Compound; Symmetry; Case; Method; Remark; Result
MoO2(acac)2 adsorbed on Mo(111); -; acac: acetylacetonate; detailed balance with unit sticking on RPBE//rev-vdW-DF2; "the same calculation in rev-vdW-DF2 missed its lab check on binding energies; some starts fell apart, so it may be short-lived"; "log10 of the rate constant for desorption in s⁻¹ at 200 °C -13.9; log10 of the rate constant for desorption in s⁻¹ at 300 °C -7.5; log10 of the rate constant for desorption in s⁻¹ at 400 °C -3.1"
MgO; Fm-3m; B on O's site, charge +3, B relaxed off the site, like an interstitial beside a vacancy, no free-carrier scattering, 1e20 defects/cm³; HSE06 (partly with r2SCAN force constants) + T-matrix and Boltzmann transport; "the same calculation in r2SCAN missed its lab check on dopants that give free carriers; the defect's scattering is probably a little low"; "phonon thermal conductivity degradation (T = 300 K) 36 %; additional thermal resistivity at 300 K 10 m K/kW"
gaseous FeOBr⁺; -; quintet, cation of: bromooxoiron; PBE0-D3(BJ)//ωB97X-D3(BJ); -; E_el(septet) − E_el(quintet) 0.41 eV
initially bare amorphous InGaZnO4, after adsorbing 12.0 HF per nm²; -; 1.16 nm² cell; r2SCAN+rVV10; "a rebuilt layer, which a real surface needn't reach; one patch of a glass that a learned potential made"; "pre-modification mean Bader charge of surface O that becomes bonded to 1 added H -1.26 e; mean QTAIM (Bader) atomic charge of surface O in the modified surface, 1 added H attached -1.28 e; mean length of the intact back bonds to Ga, In, Zn before the modification (surface O bonded to 1 H of the added atoms) 1.942 Å; mean length of the intact back bonds to Ga, In, Zn after the modification (surface O bonded to 1 H of the added atoms) 2.057 Å"